Computed values

Within r2SCAN with half a core hole, an O atom (of a hydroxyl; neighbours Zn at 1.97 Å (which has 4 O), Zn at 2.17 Å (4 O), In at 2.20 Å (5 O); H at 0.970 Å; 0.97 Å from the defect) at interstitial H (charge +1; as a hydroxyl; nearest metals Zn at 2.4 Å, In at 2.6 Å, Zn at 2.6 Å, Zn at 2.8 Å and In at 2.9 Å) in amorphous InGaZnO4 with a low mass density of 5.24 g cm⁻³ (1 eV broadening, energy scale calibrated to ZnO's measured peak) (remark: such values missed their lab check; a learned potential made the glass) is found to have an onset of the O K-edge absorption (where the cross-section reaches 0.25 Mb) of 534.01 eV, a centroid of the O K-edge absorption (over 528 to 548 eV) of 540.12 eV, a peak energy of the O K-edge absorption (1st of 3 peaks) of 536.9 eV, a peak energy of the O K-edge absorption (2nd of 3 peaks) of 541.6 eV and a peak energy of the O K-edge absorption (3rd of 3 peaks) of 546.9 eV.